With LDA, we obtain for Mg2Pt5Au in Pbam a D(E) averaged from about 0.4 eV below to about 0.4 eV above E_F of 0.757 states/eV per atom.
Calculations on a Mg(Ti) center in D022 TiAl3 (x_Mg = 20%) with r²SCAN yield a D(E) averaged from about 0.4 eV below to about 0.4 eV above E_F of 0.368 states/eV per atom.
Calculations on a (11-20)-oriented ordered Ge0.5Si2.5C surface in P3m1 (5.0-Å-thick slab) with GGA-PBEsol yield a D(E) averaged from about 0.2 eV below to about 0.2 eV above E_F of 0.543 states/eV per atom.
With GGA-PBEsol, we obtain for a (100)-oriented SrCaGe surface in P4/nmm (17.1-Å-thick slab) a surface energy per unit area of 0.7 J m-2.